First-principles data

- Al5Cu3Sc2 (No. 36): phonons alone in r2SCAN, at 300 K electron mean free path λ at 300 K (r2SCAN) 7.7 nm
- B4Mo2Ti3W (No. 38): phonons alone in r2SCAN, at 300 K electron mean free path λ at 300 K (r2SCAN) 9.7 nm
- Rb2Rh3Te6 (No. 12): phonons alone in r2SCAN, at 300 K electron mean free path λ at 300 K (r2SCAN) 2.0 nm
- Sm2Pd3Si5 (Ibam): phonons alone in r2SCAN, at 300 K electron mean free path λ at 300 K (r2SCAN) 9.4 nm
- C11b molybdenum disilicide: phonons alone in r2SCAN, at 300 K electron mean free path λ at 300 K (r2SCAN) 42.1 nm
- HoPtGe (Pnma): phonons alone in r2SCAN, at 300 K electron mean free path λ at 300 K (r2SCAN) 6.2 nm
- Cu4Ge4Ho3 (No. 71): phonons alone in r2SCAN, at 300 K electron mean free path λ at 300 K (r2SCAN) 15.9 nm
- Ni3Sn7 (No. 229): phonons alone in r2SCAN, at 300 K electron mean free path λ at 300 K (r2SCAN) 2.7 nm
- Ge6Ir7Sc4 (No. 229): phonons alone in r2SCAN, at 300 K electron mean free path λ at 300 K (r2SCAN) 4.9 nm
- HoPt4 (No. 74): phonons alone in r2SCAN, at 300 K electron mean free path λ at 300 K (r2SCAN) 7.8 nm
- Sc4TaN5 (I4/m): phonons alone in r2SCAN, at 300 K electron mean free path λ at 300 K (r2SCAN) 7.5 nm
- CuScSi (No. 189): phonons alone in r2SCAN, at 300 K electron mean free path λ at 300 K (r2SCAN) 15.8 nm